First-principles data

Task: estimate the PW6B95-D3(BJ)//ωB97X-D3(BJ) result for the reaction of MoF6 with CH3OH to form Mo(CH3O)F5 and HF in the gas phase (remark: the same calculation in ωB97M-V missed its lab check on activation energies).
Answer: 298 K activation enthalpy for the singlet channel measured from the separated-reactant asymptote 37.8 kJ/mol

Q: What does r2SCAN-D4//ωB97X-D3(BJ) (ωB97X-V for some structures) give for the gas-phase reaction MoOF4 + Si(OH)3(Si(OH)3) → MoO(Si(OH)3)F3 + SiF(OH)3 (second reactant: a molecular model of an oxygen vacancy, which is an Si-Si bond; surface modeled: silica) (remark: not checked against measurements; another of the model's groups binds in the highest saddle, which may lie too low)?
A: The 298 K activation enthalpy for the singlet channel measured from the separated-reactant asymptote is 51.2 kJ/mol.

Q: What does rev-vdW-DF2 give for the band of the symmetric C-H stretch of CH2 bonded to two C (one mode per cell) at the reacting site after the step O-H* + Si(nPr)(OMe)3 → O-Si(nPr)(OMe)2* + MeOH on α-cristobalite SiO2(101) surface with 4.9 single silanol groups per nm² (slab model with a cell area of 1.6 nm²) (remark: such values missed their lab check in r2SCAN+rVV10; the product may have lower forms)?
A: The wave number (harmonic) is 2936 1/cm.

Q: What does r2SCAN+rVV10 give for a free-standing (111) slab of polar orthorhombic (Pca21) HfO2 with 2 cation layers (bulk polarization along c, pristine surfaces) (remark: not checked against measurements)?
A: The effective coordination number (ECoN) of cation layer 1 from the positive polar face is 5.6 and the effective coordination number (ECoN) of cation layer 2 from the positive polar face is 5.7.

Task: estimate the r2SCAN result for a Zn atom (bonded to 4 O; 3.81 Å from the defect) at an O vacancy (charge 0; the missing O was bonded to 2 In and 2 Zn; nearest metals In at 1.4 Å, Zn at 1.8 Å, In at 2.4 Å, Zn at 2.8 Å and In at 3.8 Å) in amorphous InGaZnO4 (remark: not checked against measurements; a learned potential made the glass; with the core hole its sign may differ).
Answer: initial-state Zn 1s binding energy relative to the average for zinc in the defect-free film -0.06 eV and Zn 1s binding energy shift in the initial-state approximation, relative to the same atom without the defect 0.30 eV

Task: estimate the RPBE//r2SCAN+rVV10 result for the reaction IMe → C5H7N2* + H* (by C-H scission; IMe = 1,3-dimethylimidazol-2-ylidene) on clean Mo(110) (1.12 nm² periodic slab model) (remark: not checked against measurements).
Answer: reaction energy with the products still adsorbed and the surface annealed, referenced to the separated reactants -1.71 eV

Q: What does HSE06 ΔSCF on r2SCAN geometries give for an O atom (of a hydroxyl; neighbours Ga at 1.92 Å (which has 4 O), Ga at 1.93 Å (5 O); H at 0.968 Å; 0.97 Å from the defect) at interstitial H (charge +1; as a hydroxyl; nearest metals Ga at 2.5 Å, Ga at 2.6 Å, Ga at 2.9 Å, Ga at 3.0 Å and Ga at 3.3 Å) in amorphous Ga2O3 (remark: a learned potential made the glass; without the cell's charged background, about 0.2 eV higher per unit of positive charge)?
A: The ΔBE(O 1s) relative to the O mean in the defect-free film is 1.94 eV.

Task: estimate the r2SCAN result for oxygen vacancy in amorphous indium–gallium–zinc oxide (In:Ga:Zn atomic ratio 3:1:2) (realization no. 1 of the 168-atom cell) (remark: a learned potential made the glass; not checked against measurements).
Answer: average relative energy across all O sites, each only locally relaxed, with the most stable configuration found as zero, charge +2 1.92 eV and standard deviation of the energy over all O sites at charge +2, each only locally relaxed 0.64 eV